Calculated properties

r²SCAN+rVV10 gives initially bare tetragonal SrTiO3(001), TiO2-ended, after replacing 5.0 O per nm² by S (1.21 nm² surface cell) (remark: a rebuilt layer, which a real surface needn't reach; from a provisional projection) an initial-state average ICOHP of the back bonds to O left unbroken, for surface Sr that gains 1 added S neighbors of -0.57 eV and a ⟨ICOHP⟩ of intact Sr–O backbonds, after modification, surface Sr with 1 added S of -0.59 eV.

r²SCAN+rVV10 gives initially bare bixbyite Y2O3(111), after replacing 4.6 O per nm² by S (1.94 nm² cell) (remark: a rebuilt layer, which a real surface needn't reach; from a provisional projection) an initial-state average ICOHP of the back bonds to O left unbroken, for surface Y that gains 1 added S neighbors of -3.69 eV and a ⟨ICOHP⟩ of intact Y–O backbonds, after modification, surface Y with 1 added S of -3.98 eV.

r²SCAN+rVV10 gives initially bare α-quartz SiO2(0001), closed by siloxane bridges, after replacing 4.9 O per nm² by S (1.44 nm² surface cell) (remark: from a provisional projection) an initial-state average ICOHP of the back bonds to O left unbroken, for surface Si that gains 1 added S neighbors of -9.10 eV and a ⟨ICOHP⟩ of intact Si–O backbonds, after modification, surface Si with 1 added S of -8.80 eV.

r²SCAN+rVV10 predicts that the hydroxylated (0001) face of hexagonal-phase La2O3 in a rearranged configuration with OH, after exchanging 10.0 OH per square nanometer for bromine (1.20 nm² surface cell) (remark: a rebuilt layer, which a real surface needn't reach; from a provisional projection) has an avg. ICOHP(La–O) before modification (intact back bonds, lifted surface La bound to 3 added Br) of -2.85 eV and a ⟨ICOHP⟩ of intact La–O back bonds after modification (lifted surface La carrying 3 added Br) of -4.64 eV.